DFT results

## film of a-Y₀.₆Ge₀.₄O₁.₇ on gallium nitride
dielectric-dependent PBE0 results
remark: a learned potential made the glass
computed insulator gap: 5.760 eV